DFT results

layered hexagonal (held flat) AlN with Zn on 8.33% of the cation sites and Ti on 8.33% of the cation sites, clamped to the wurtzite phase's (0001) plane at -2% biaxial strain, one quasi-random Al40Zn4Ti4N48 cell
functional: r²SCAN+rVV10
N effective coordination number: 3.3
mean bond length around N: 1.795 Å

layered hexagonal (held flat) GaN with Be on 4.17% of the cation sites and Si on 4.17% of the cation sites, stress-free, one quasi-random Ga44Be2Si2N48 cell
functional: r²SCAN+rVV10
N effective coordination number: 3.4
mean bond length around N: 1.906 Å

(Mg, Si) co-doped layered hexagonal AlN with 16.7% Mg and 16.7% Si on the cation sites, layers held flat, εxx = εyy = -2% referred to the wurtzite phase's (0001) plane, one SQS realization, Al32Mg8Si8N48
functional: r²SCAN+rVV10
N effective coordination number: 3.3
mean bond length around N: 1.777 Å

zinc blende AlN with Be on 8.33% of the cation sites and Ti on 8.33% of the cation sites, stress-free, one quasi-random Al40Be4Ti4N48 cell
functional: r²SCAN+rVV10
N effective coordination number: 4.0
mean bond length around N: 1.886 Å